HfSe₂ (hafnium diselenide) in #225 by MACE-MPA-0 (machine-learned potential) -> E_f -0.97 eV atom⁻¹
ScV in #166 by GGA-PBEsol (remark: doubtful) -> E_f 0.44 eV atom⁻¹
CsZn₄As₃ in #123 by PET-OMAD-S (machine-learned potential) -> E_f -0.28 eV atom⁻¹
ordered Ga₀.₇₅Al₀.₂₅Sb₀.₅As₀.₅ in #8 by r²SCAN (remark: doubtful: it includes the strain energy of another functional's geometry) -> E_f -0.32 eV atom⁻¹
BaPbZr₂O₆ in #99 by MACE-MPA-0 (machine-learned potential) -> E_f -2.96 eV atom⁻¹
WV3As4 in P-3m1 by GGA-PBEsol -> E_f -0.38 eV atom⁻¹
Mg₂MnNb₂O₈ in #15 by PBE+U -> E_f -2.95 eV atom⁻¹
InGa₂TiSb₄ in #25 by PET-OMat-S (machine-learned potential) -> E_f -0.02 eV atom⁻¹